formula	symmetry	case	method	remark	result
a-In-Mg-Zn-O (In:Mg:Zn = 3:1:2) containing an H_i defect	-	-	HISS	a learned potential made the glass; not checked against measurements; some of its traps are shallow in r2SCAN, and may ionise in a larger cell	standard deviation over sites of the energy as a hydroxyl beside two trapped electrons less that as a hydride (charge -1) 0.51 eV
Nb(OH)F4 + H2O → Nb(OH)2F3 + HF (gas-phase protonolysis)	-	-	ωB97X-D3(BJ)	-	activation entropy at 298 K and 1 bar (from separated reactants, singlet path) -158.7 J/(mol K); zero-point contribution to the activation enthalpy (from separated reactants, singlet path) 4.7 kJ/mol
HfZrO4	Pc	Ta on Hf's site next to Y on Hf's site, polar orthorhombic phase, Hf and Zr in alternate (001) planes, charge +1, spin 1/2, about C1 symmetry, nucleus: Ta with 7 O at 1.93 to 2.20 Å, part of the defect, 4.32 Å from the atom with the most spin	hybrid DFT (HSE06)	transition-metal guests' couplings missed their lab check; a lower, rearranged state exists; the isotropic part lacks core polarization; in a test radical the isotropic part was over 25% off the all-electron value	axial ¹⁸¹Ta hyperfine coupling b (A∥ = a + 2b) 0.36 MHz
pristine Pt(111) surface	-	reaction OH* → O* + H* (ligand's decomposition on a metal; following H2O → OH* + H), 1.07 nm² cell	r²SCAN+rVV10	its electronic state is in doubt	Bader charge of the reacting O atom at the transition state -0.71 e; Bader charge of the reacting H atom at the transition state 0.19 e
Zn-Ti co-doped wurtzite AlN with 16.7% Zn and 16.7% Ti on the cation sites	-	(0001) film at +1% biaxial strain, one quasi-random Al32Zn8Ti8N48 cell, uniform polarization reversal through the layered hexagonal structure	r²SCAN+rVV10	-	volume per cation site (at the transition state) 19.69 Å³; c/a ratio (at the transition state) 1.394; calculated band gap (at the transition state) 0.44 eV
HfO2 + 3.12 at.% Sc + 3.12 at.% V (cation basis), orthorhombic Pbca, antipolar	-	stress-free, one quasi-random Hf30ScVO64 cell	r²SCAN+rVV10	-	volume per cation site 32.66 Å³
initially bare TiN(100), then modified (added Cl: 5.6 per nm²)	-	recoil ejection of TiCl from the surface, kick along the outward normal to the group TiCl as a whole, which has 5 Ti-N bonds to the surface and whose Ti lies 2.25 Å below the highest atom, 0.71 nm² cell at 0 K	DFT (r2SCAN)	not checked against measurements	frozen-atom removal energy (to take neutral TiCl far away with every atom frozen) 8.04 eV
aminated (001) surface of monoclinic HfO2 with 3.8 bridging NH2 and 3.8 bridging OH groups per nm²	-	C atom (in C5HF6O2; bonded to O and 2 C; one of 2 alike) of reacted hexafluoroacetylacetone (enol) (split into C5HF6O2 (on Hf) and H (on O)), coverage 0.95 per nm²	PBEsol ΔSCF on r²SCAN+rVV10 geometries	its lab check passed, but had no case like this; the surface is metastable, as it has a lower form; other products may be lower; less sure, as electrons probably drifted into a level that the hole pulls down	core-level C 1s binding energy (from the vacuum level of the adsorbate-free surface, calibrated to one measured line) 291.77 eV
BF3 adsorbed on the clean Ti(0001) surface	-	coverage 0.84 per nm², intact	r²SCAN+rVV10	the slab's magnetism is unchecked; the slab's magnetism is probably much exaggerated; at best metastable, as a reacted form is lower in r2SCAN+rVV10	work function change on adsorption 0.21 eV; magnitude of the adsorbate's Hirshfeld spin moment 0.21 μB
HF-induced splitting of the Si–N bond in a water-solvated silicon nitride cluster (Si(NH2)3-NH2)	-	no further explicit waters, etchant at 1 mol/L, associative path	DLPNO-CCSD(T)/CBS//B3LYP-D4 plus ωB97M-V/SMD solvation	this method missed its lab check; ωB97M-V's Si-N barriers are far below those from measured etch rates	Gibbs energy barrier at 25 °C (largest rise from the reactants or any minimum reached first) 35.5 kJ/mol; log10 of the Eyring rate per bond in s⁻¹ (25 °C, 1 mol/L of etchant) 6.6
thermal ALD of Ru on Ru(0001) with an Ru(hfac)2(CO)2 half-cycle followed by a N2H4 half-cycle	-	doses: 10 Pa for 2 s then 100 Pa for 10 s, with 5 s purges, hfac: hexafluoroacetylacetonate	a mean-field microkinetic model on rev-vdW-DF2 (worse than guessing on published processes)	this model missed its lab check; the model has no sink for the precursor's carbon, so any that stays limits growth; no growth of Ru, with solid C favoured; that may be false, as this functional puts deposition too far uphill	net Ru growth per cycle (100 °C) 0.00 atoms/nm²; net Ru growth per cycle (200 °C) 0.0079 atoms/nm²
HfSiO4	I4_1/amd	Ti_Hf–V_O, charge -1, spin 1/2, about Cs symmetry, nucleus: O with 1 Si at 1.61 Å, 1 Ti at 2.11 Å and 1 Hf at 2.20 Å, 2.11 Å from the atom with the most spin	DD-PBE0 on HSE06 geometries	-	isotropic ¹⁷O hyperfine coupling a 4.92 MHz; axial ¹⁷O hyperfine coupling b (A∥ = a + 2b) -1.72 MHz; quadrupole coupling eQVzz/h of ¹⁷O 3.09 MHz; net spin on the atom (in its Voronoi cell) 0.016 electrons